According to r2SCAN, AgAu$_{5}$La$_{6}$ (Immm) has a mean Bader effective charge Q$_{B}$ of La of 1.47 e, a mean Bader effective charge Q$_{B}$ of Ag of -1.05 e and a mean Bader effective charge Q$_{B}$ of Au of -1.55 e. According to r2SCAN+rVV10, C8H10Br2Cl4N6O2Pd (P-1) has a mean Bader effective charge Q$_{B}$ of Cl of -0.56 e.